Within r2SCAN, tetragonal La₂CuAu₄Al₃ (P-4m2) is found to have a density of states at the Fermi level with spin-orbit coupling of 0.47 per eV per atom.
Within r2SCAN+rVV10, trigonal GeSiTe₃ (P-31m) is found to have a bare intraband plasma frequency ħω_p of 2.71 eV, a lowest bare plasma energy over all polarisations of 2.28 eV, a position of the lowest plasmon resonance of 16.93 eV, a total solar absorptance of an opaque surface of 61 %, a daylight transmission at 10 nm thickness of 38 % and a hyperbolic window width of 0.00 eV.